compound & system & method & remark & harmonic wavenumber [cm^-1] & harmonic wavenumber with deuterium substituted for hydrogen [cm^-1] \\
\hline
α-cristobalite SiO2(101) with 4.9 single silanols per nm² & band of the scissor of CH2 bonded to two C (one mode per cell) at the reacting site after the step O-H* + SiMe3(NC4H8) → O-SiMe2(NC4H8)* + CH4, 1.6 nm² cell & r²SCAN+rVV10 & such values missed their lab check in r2SCAN+rVV10; the product may have lower forms & 1475 & 1078 \\